Computed values

At the r2SCAN+rVV10 level, cubic Mo (110)/orthorhombic CaNb2O6 (010) (remark: this method failed a lab check: work of separation) shows a work of separation of 1.85 J/m².
According to HSE06 with spin–orbit coupling, GaSb/In0.8125Ga0.1875P0.8125Sb0.1875 on Al0.375Ga0.625Sb(110) has an electron barrier from the first layer into the second of -0.719 eV, a hole barrier from the first layer into the second of 0.569 eV, a computed first layer's gap of 0.538 eV and a computed second layer's gap of 0.388 eV.
At the r2SCAN+rVV10 with HSE06 band edges level, cubic Ge (110) deposited on cubic HoAuSn (110) (remark: 4f levels left out) shows a valence offset (film less substrate) of 0.0710 eV and a conduction offset (film less substrate) of 0.702 eV.
At the r2SCAN+rVV10 with HSE06 band edges level, tetragonal RbAlF4 (100) deposited on 4H SiC (10-10), coincidence cell 2 shows a valence offset (film less substrate) of -5.80 eV and a conduction offset (film less substrate) of 0.718 eV.
According to r²SCAN, the Pt host with Au solute at T = 550 K has a segregation energy at the deepest site of -0.383 eV and a volume added per dissolved atom of 1.98 Å³.
At the r2SCAN+rVV10 level, tetragonal Ca4P2O (101)/cubic BaSnO3 (100), coincidence cell 3 shows a work of separation of 2.34 J/m², a shortest distance across of 2.32 Å and an interface dipole of -1.46 eV.
At the r2SCAN+rVV10 with HSE06 band edges level, rhombohedral RhF3 (01-12) deposited on hexagonal ZnO (10-10) shows a valence offset (film less substrate) of -0.413 eV and a conduction offset (film less substrate) of 0.268 eV.
At the r2SCAN+rVV10 level, orthorhombic Na3AgO2 (110)/cubic BaZrO3 (100) shows a work of separation of 1.91 J/m², a shortest distance across of 1.99 Å and an interface dipole of -1.84 eV.
At the r2SCAN+rVV10 with HSE06 band edges level, tetragonal AlGaAs2 (001) [zincblende (100)] deposited on tetragonal BiOF (001) shows a valence offset (film less substrate) of 3.23 eV and a conduction offset (film less substrate) of 0.778 eV.
At the r2SCAN+rVV10 level, hexagonal NbN (10-11)/trigonal BaMg2P2 (0001) shows a shortest distance across of 2.23 Å and an interface dipole of 1.16 eV.
At the r2SCAN+rVV10 level, cubic PtIn2 (111)/cubic TiN (100), coincidence cell 2 shows a work of separation of 1.04 J/m², a shortest distance across of 2.49 Å and a contact potential of 1.39 eV.
At the r2SCAN+rVV10 level, Fm-3m HfC(100) on I-42m V3S(110), fit 3 shows a work of separation of 2.71 J/m², a shortest distance across of 1.95 Å and a contact potential of 0.716 eV.